Simulation summary

At the PW6B95-D3(BJ)//ωB97X-D3(BJ) level, an intermediate species in the vapor-phase ligand exchange of WHF₅ with BH₃ producing WH₂F₄ and BH₂F (singlet, with both the old and the new bonds) (remark: not checked against measurements) shows a relative enthalpy at 298 K (vs. separated reactants) of -112.5 kJ mol⁻¹.
At the HSE06 on r²SCAN geometries level, a Ga atom (with a share of the trapped electrons; neighbours O at 1.90, 1.91 and 1.91 Å; nearest metal Ga at 2.47 Å; 1.51 Å from the defect) at an O vacancy with one H 2.8 Å away (charge -1; as H on metal; the missing O was bonded to 3 Ga; the metals nearest to the vacant site are Ga at 1.5 Å, Ga at 1.6 Å, Ga at 2.3 Å, Ga at 2.9 Å and Ga at 3.1 Å) in amorphous Ga-Zn oxide (Ga:Zn = 5:1) (remark: such values missed their lab check; a learned potential made the glass; metals trap two of the electrons) shows a C_Q(⁷¹Ga) of -18.7 MHz and an electric field gradient asymmetry parameter of 0.25.
According to r2SCAN, InAs [F-43m] (in compression along [111], other stresses relaxed) (remark: past the first instability in r2SCAN) has an effective elastic modulus of the slowest sound wave at a compressive strain of 20% of -5.6 GPa.
According to r²SCAN + transition-state theory, hydrogen interstitial (H_i) in a-In-Sn-Zn-O with In:Sn:Zn = 3:1:2 (145-atom sample no. 2) (remark: a learned potential made the glass; not checked against measurements) has a ratio of proton to deuteron diffusion coefficients at 100 °C of 2.1, a ratio of proton to deuteron diffusion coefficients at 200 °C of 2.0, a ratio of proton to deuteron diffusion coefficients at 300 °C of 1.9 and a ratio of proton to deuteron diffusion coefficients at 400 °C of 1.7.
At the r²SCAN on r²SCAN+rVV10 geometries level, a Sb atom (in C2H6OSSb; bonded to O and S, and to O of the surface) of the adsorbed product of the step O-Sb(OEt)2* + H2S → O-Sb(OEt)(SH)* + EtOH (earlier: Sb(OEt)3 binds at O-H and loses OEt as EtOH) on SiO₂(101) (α-cristobalite, single SiOH: 4.9 nm⁻²) (coverage 0.61 per nm²) (remark: the product may have lower forms; less sure, as electrons probably drifted into a level that the hole pulls down) shows a Bader charge on Sb in the core-hole state, including the charge of the hole of 2.00 e and a Bader electrons gained by the adsorbate upon core-hole creation (overestimates the charge transfer) of 0.22.
According to r²SCAN+rVV10, the reaction Sn-O + H2 → Sn-H + H-O of one molecule with one Sn-O bond in glassy SnO₂ (at one 1.93 Å bond picked for a low transition state and for a low product, with the attacked Sn bonded to 5 O, and the leaving O to 2 Sn at an angle of 128° to the bond) (remark: a learned potential made the glass; reducing the cations instead may be far more favourable; the attacked bond doesn't fully break) has a change in zero-point energy from the isolated gas molecule and empty glass to the transition state of 0.08 eV and a ΔE_ZPE for the reaction (starting from the free gas and the empty glass) of 0.21 eV.
According to r²SCAN (VASP), interstitial lithium at a (0001) triple Shockley-type stacking fault, (5,3) in Zhdanov notation, in hexagonal silicon carbide [P6₃mc, #186] (4H polytype, Zhdanov numbers counted towards the Si face, charge +1) (remark: not checked against measurements; uncertain by about 0.01 eV from the potential step across the fault) has an E_seg to the most favorable site near the polar fault's center, referenced to the side where the guest is lower in energy (negative = binding) of 0.066 eV.
According to rev-vdW-DF2, the band of the up-and-down vibration of H bonded to three Mo (mixed with the in-plane vibration of H bonded to three Mo; one mode per cell) at the reacting site after the step NMe2* → MeN=CH2* + H* (earlier: NMe2 is adsorbed alone) on pristine Mo(110) slab (1.1 nm² cell) (remark: not checked against measurements; the product may have lower forms) has an IR intensity per cell with the field normal to the surface of 0.7 km/mol.
According to HSE06 on r²SCAN+rVV10 geometries, Y- and W-codoped o-ZrO₂ (Pca2₁), Y at 12.5% and W at 6.25% of the cation sublattice (stress-free, one quasi-random Zr26Y4W2O64 cell, uniform polarization reversal with the polar and spacer layers swapping roles) has a computed E_gap (at the transition state) of 3.94 eV.
According to r2SCAN, an O atom (bonded to 2 Ga and 1 Zn; 1.76 Å from the defect) at interstitial H (charge +1; as a hydroxyl; nearest metals Ga at 2.4 Å, Ga at 2.8 Å, Ga at 2.8 Å, Zn at 2.8 Å and Ga at 2.9 Å) in amorphous In-Ga-Zn oxide (In:Ga:Zn = 1:2:1) (remark: such values missed their lab check; a learned potential made the glass; includes a lasting rearrangement of the glass; the sign means little, as η is near 1) has a NQCC C_Q for ¹⁷O of 3.72 MHz and an electric field gradient asymmetry parameter of 0.98.
According to r²SCAN+rVV10, SnS-structured monolayer GeS (at +2% strain along the armchair axis with the other axis held, in a form that is relaxed from a start with the two planes slid opposite ways, and the metals close together between the chalcogens, on the polar form's lattice) (remark: not checked against measurements) has an energy referenced to the polar state of 67.42 meV per 4-atom cell.
According to RPBE//r²SCAN+rVV10, the ligand transfer F* + AlF(CH3)2 → CH3* + AlF2(CH3), which hands CH3 to a top Li atom (originally bonded to 5 F) on LiF (100) (1.18 nm² cell) (remark: r2SCAN+rVV10 missed its lab check on barriers; no saddle was found) has an activation energy from the adsorbed state of 2.29 eV.